{"compound": "Zn2Sn2Sb3P", "space_group": "C2", "method": "DFT-r2SCAN", "ion-clamped dielectric constant (r²SCAN)": 16.37}